First-principles data

According to r2SCAN with HSE06's shift, amorphous Ge38As28Se34 (remark: a learned potential made the glass) has a refractive index (1550 nm) of 3.612.
According to r2SCAN with HSE06's shift, amorphous Ge–Sb–Te–Se (6 at.% Ge, 20 at.% Sb, 63 at.% Te and 11 at.% Se) (remark: a learned potential made the glass) has a refractive index (1550 nm) of 4.669.
According to r2SCAN with HSE06's shift, amorphous Si–Sb–Te–Se (11 at.% Si, 7 at.% Sb, 55 at.% Te and 27 at.% Se) (remark: a learned potential made the glass; this method missed its lab check) has a refractive index (1550 nm) of 3.563.